Computed values

Crystal & Space group & Method & Reflectivity (450 nm) [%] & Reflectivity (550 nm) [%] & Reflectivity (633 nm) [%] & Reflectivity (650 nm) [%] \\
\hline
Pd7Pt2Ga2 & Imm2 & r2SCAN & 58 & 64 & 66 & 67 \\
VRuB & #189 & r2SCAN & 60 & 59 & 55 & 55 \\
Sr$_{2}$GaSbAs & #11 & r2SCAN+rVV10 & 35 & 31 & 27 & 28 \\
La$_{2}$Pd$_{6}$GaSi & #59 & r2SCAN & 46 & 52 & 58 & 58 \\